Simulation summary

1. orthorhombic Y2S3(010) surface (space group Pnma, orthorhombic), 5.7 Å thick film: r2SCAN theoretical direct gap Eg,dir 2.243 eV [measured: bulk Y2S3 (monoclinic, P21/m): band gap 2.58 eV]
2. tetragonal Ru5TiSi4(101) surface (space group P4/mmm, tetragonal), 5.8 Å thick film: r2SCAN average nearest-neighbor distance 2.385 Å, slab thickness between the outermost nuclei 4.965 Å, shortest interatomic distance d_min 2.347 Å
3. cubic BiPdCa(110) surface (space group F-43m, cubic), 4.7 Å thick film: PBEsol surface energy 0.74 J/m^2
4. tetragonal ZnCu4Ca2Ge3 (space group P-4m2, tetragonal), neutral copper vacancy defect (site 2 of 3), cell size N_atoms = 30: r2SCAN DOS near EF (about ±0.4 eV) 0.395 states/eV per atom
5. Y2Pt (space group Pnma), (001) surface, 13.1 Å film: r2SCAN DOS near EF (about ±0.4 eV) 0.921 states/eV per atom
6. Pt3Ag3Te8 (space group R-3m): r2SCAN+D3(BJ)-ATM DOS near EF (about ±0.4 eV) 0.496 states/eV per atom
7. monoclinic AlIn3P2As2 (space group C2, monoclinic), neutral phosphorus on the indium site (site 2 of 2), cell size N_atoms = 32: r2SCAN average nearest-neighbor outward relaxation at the defect site -0.107 Å, maximum host-atom displacement 0.151 Å
8. hexagonal CoTiSi (space group P-62m, hexagonal), cadmium-on-silicon substitution (next to 3 Co and 6 Ti), 1 in every 9 substituted: r2SCAN energy of substitution 3.74 eV
9. YAgS2, (001) film, about 12 Å thick (on the ordered crystal's own axes): HISS IP 6.33 eV
10. monoclinic BaSb3 (space group C2/m, monoclinic), silicon-on-antimony substitution (3-fold site), 1 in every 24 substituted: N12 (remark: doubtful: it includes the strain energy of another functional's geometry) energy of substitution 0.71 eV
11. orthorhombic NbSiC2(100) surface (space group Pmn21, orthorhombic), 6.3 Å thick film: r2SCAN+D3(BJ)-ATM IP 4.28 eV
12. hexagonal Mo6BaTe6 (space group P-6, hexagonal), neutral tellurium vacancy defect (site 1 of 2), cell size N_atoms = 26: r2SCAN+D3(BJ) theoretical energy separation between the highest filled and lowest empty states 0.077 eV
13. rhombohedral Bi2AsTe (space group R-3m, rhombohedral): PET-OMat-S (machine-learned potential) enthalpy of formation -0.04 eV per atom
14. rhombohedral HfBi2CaO6 (space group R3, rhombohedral): r2SCAN theoretical largest gap near EF 3.567 eV, theoretical energy separation between the highest filled and lowest empty states 3.567 eV
15. Ta4WMo (space group P4/mmm), (110) surface, 4.5 Å film: HSE12s+SOC (remark: doubtful) DOS near EF (about ±0.2 eV) 0.832 states/eV per atom
16. monoclinic Al5Mo (space group C2/c, monoclinic), yttrium-on-molybdenum substitution, 1 in every 6 substituted: HSE06 DOS near EF (about ±0.4 eV) 0.194 states/eV per atom
17. monoclinic Ni3FeP2 (space group C2/c, monoclinic): r2SCAN DOS near EF (about ±0.4 eV) 0.425 states/eV per atom
18. orthorhombic AlBiO3(001) surface (space group Pcca, orthorhombic), 14.7 Å thick film: HISS+SOC electron affinity (EA) 3.62 eV
19. hexagonal InPd3 (space group P63/mmc, hexagonal), neutral indium on the palladium site, cell size N_atoms = 24: r2SCAN DOS near EF (about ±0.4 eV) 0.402 states/eV per atom
20. MgZn4 (space group C2/m), In substituting for Zn (site 1 of 2), 1 in 24: LDA (remark: doubtful: it includes the strain energy of another functional's geometry) energy of substitution 0.15 eV
21. tetragonal AuPtCa4(101) surface (space group P4/mmm, tetragonal), 4.0 Å thick film: HSE06 DOS near EF (about ±0.2 eV) 0.631 states/eV per atom
22. β-NbBiO4, tantalum-on-niobium substitution (site 2 of 2), 1 in every 4 substituted: r2SCAN+D3(BJ)-ATM energy of substitution -0.70 eV
23. monoclinic Ga4Al2Pd3Ru3 (space group C2/m, monoclinic): PET-OMAD-S (machine-learned potential) bulk modulus K 177 GPa
24. triclinic CuClI(100) surface (space group P-1, triclinic), 16.2 Å thick film: HISS DOS near EF (about ±0.2 eV) 0.549 states/eV per atom
25. tetragonal AuPt6Cr (space group P4/mmm, tetragonal), neutral hydrogen interstitial, cell size N_atoms = 32: PBEsol DOS near EF (about ±0.4 eV) 1.048 states/eV per atom, spin polarization P close to the Fermi level 32.05 %, net spin magnetisation per cell 8.117 Bohr magnetons, maximum site-projected spin moment 2.191 Bohr magnetons
26. tetragonal MnNaK2Cl6 (space group I4/m, tetragonal), neutral chlorine vacancy defect (2-fold site), cell size N_atoms = 30: DD-PBE0 theoretical largest gap near EF 2.047 eV, theoretical energy separation between the highest filled and lowest empty states 0.000 eV, net spin magnetisation per cell 13 Bohr magnetons, maximum site-projected spin moment 4.326 Bohr magnetons
27. trigonal Bi2PtNi(11-20) surface (space group P-3m1, trigonal), 10.7 Å thick film: HSE06 theoretical bandgap energy 0.00 eV
28. monoclinic ordered GeS0.125Se0.875 (space group Pm, monoclinic): optB88-vdW theoretical largest gap near EF 1.026 eV, theoretical energy separation between the highest filled and lowest empty states 1.026 eV
29. monoclinic AlGa3In2As6 (space group P2, monoclinic), neutral indium vacancy defect, cell size N_atoms = 24: r2SCAN average nearest-neighbor outward relaxation at the defect site -0.165 Å, maximum host-atom displacement 0.220 Å
30. Fe5WSi4 (space group P4/mmm): MACE-MPA-0 (machine-learned potential) VRH shear modulus G 129.5 GPa, Hill-averaged Young's modulus 333.8 GPa, C11 440.0 GPa, C12 163.1 GPa, C13 191.9 GPa, C33 395.6 GPa
31. monoclinic TiMnNa2S4 (space group P2/m, monoclinic), iron-on-manganese substitution, 1 in every 4 substituted: r2SCAN (remark: doubtful) spin polarization P close to the Fermi level 36.96 %, net spin magnetisation per cell 0.767 Bohr magnetons
32. orthorhombic Te(010) surface (space group P212121, orthorhombic), 8.5 Å thick film: PET-OMAD-S (machine-learned potential) surface energy 0.14 J/m^2